| formula | space group | method | result | measured |
|---|---|---|---|---|
| CoTiO₃ | R-3 | r2SCAN | volumetric mass density 5.04 g/cm³; energy relative to the most stable decomposition products 8 meV per atom; cohesive energy 6.05 eV per atom | density = 5 g/cm³ (rhombohedral, 298 K) |
| NaY₂Te₃ | Immm | r2SCAN | volumetric mass density 5.35 g/cm³; energy relative to the most stable decomposition products 17 meV per atom; cohesive energy 4.25 eV per atom; D(EF) 0.36 per eV per atom | - |
| InO | I4/mmm | r2SCAN | volumetric mass density 5.96 g/cm³; energy relative to the most stable decomposition products -4 meV per atom; cohesive energy 4.15 eV per atom | - |
| Sc₂Se₂S | Fddd | r2SCAN | volumetric mass density 4.01 g/cm³; energy relative to the most stable decomposition products 5 meV per atom; cohesive energy 5.25 eV per atom | - |
| ν-DyBO₃ | - | r2SCAN0 | volumetric mass density 6.74 g/cm³; energy relative to the most stable decomposition products 33 meV per atom | density = 7.113 g/cm³ (χ-DyBO3 (triclinic), polymorph made under high pressure) |
| Y₂MoO₆ | C2/c | r2SCAN+U+rVV10 | volumetric mass density 5.42 g/cm³; energy relative to the most stable decomposition products -67 meV per atom | - |
| Ca₄Au₅Ge₃ | Cm | r2SCAN | volumetric mass density 8.83 g/cm³; energy relative to the most stable decomposition products 2 meV per atom; cohesive energy 3.87 eV per atom; D(EF) 0.35 per eV per atom | - |
| Li₂S₂ | P4₂/mnm | r2SCAN | volumetric mass density 1.67 g/cm³; energy relative to the most stable decomposition products 50 meV per atom; cohesive energy 3.35 eV per atom | - |
| MnPd₇ | Fm-3m | r2SCAN | volumetric mass density 11.12 g/cm³; energy relative to the most stable decomposition products -1 meV per atom; cohesive energy 4.18 eV per atom | - |
| La₂IrO₆ | P2₁/c | r2SCAN | volumetric mass density 7.12 g/cm³; energy relative to the most stable decomposition products -31 meV per atom; cohesive energy 6.03 eV per atom | - |
| δ′-LiAl₃ | Pm-3m | r2SCAN | volumetric mass density 2.28 g/cm³; energy relative to the most stable decomposition products 12 meV per atom; cohesive energy 3.17 eV per atom; D(EF) 0.30 per eV per atom | - |
| GaSiO3 | P-31m | r2SCAN | volumetric mass density 4.22 g/cm³; energy relative to the most stable decomposition products 234 meV per atom; cohesive energy 5.49 eV per atom | - |
| Cu₂MgSiSe₂S₂ | C2 | r2SCAN | volumetric mass density 4.13 g/cm³; energy relative to the most stable decomposition products 22 meV per atom; cohesive energy 3.88 eV per atom | - |
| CaV3O6 | P42/nmc | r2SCAN+U | volumetric mass density 4.61 g/cm³; energy relative to the most stable decomposition products 44 meV per atom; D(EF) 0.14 per eV per atom | - |
| Li₂Cd₅O₅ | Amm2 | r2SCAN | volumetric mass density 6.06 g/cm³; energy relative to the most stable decomposition products 72 meV per atom; cohesive energy 3.15 eV per atom; D(EF) 0.05 per eV per atom | - |
| InMo₄O₆ | P4/mbm | r2SCAN | volumetric mass density 7.35 g/cm³; energy relative to the most stable decomposition products -2 meV per atom; cohesive energy 5.55 eV per atom; D(EF) 0.36 per eV per atom | - |